Calculated properties

transition-state theory on optB88-vdW//r²SCAN+rVV10 run on a-HfO₂ with a surface OH coverage of 6.7 per nm², H2O adsorbed on a full inhibitor layer of HCOOH (bound by HCOOH + OH* → CHO2* + H2O; 6.7 per nm²), supercell area of 1.19 nm² (remark: r2SCAN+rVV10 missed its lab check on layers' densities and losses; one patch of a glass that a learned potential made) finished: Arrhenius activation energy of molecular desorption (250 °C) = 0.57 eV, log10 of the rate constant of molecular desorption in s⁻¹ (150 °C) = 9.7, log10 of the rate constant of molecular desorption in s⁻¹ (250 °C) = 11.0, log10 of the rate constant of molecular desorption in s⁻¹ (350 °C) = 11.9, log10 of the rate constant of molecular desorption in s⁻¹ (450 °C) = 12.5